DFT results

Crystal & Space group & System & Theory & Energy released on H2O uptake [eV per molecule] & First-step gravimetric H2O capacity [%] \\
\hline
ThInPo & I4/mmm & species: H2O & r²SCAN & 5.09 & 0.5 \\